DFT results

amorphous phase of InGaZnO4 (270 K/ps quench), O atom (bonded to 1 In, 1 Ga and 1 Zn; 2.78 Å from the defect) at an O vacancy (charge +2; the missing O was bonded to 2 In and 2 Zn; nearest metals In at 2.4 Å, Zn at 2.4 Å, In at 2.4 Å, Zn at 2.5 Å and Zn at 3.2 Å)
functional: DFT (r2SCAN)
remark: not checked against measurements; a learned potential made the glass; without the cell's charged background, about 0.2 eV higher per unit of positive charge; with the core hole its sign may differ
initial-state O 1s core-level binding energy shift relative to the O average in the defect-free film: -0.31 eV
ΔE_B(O 1s, initial state) with respect to the same site in the defect-free cell: 0.10 eV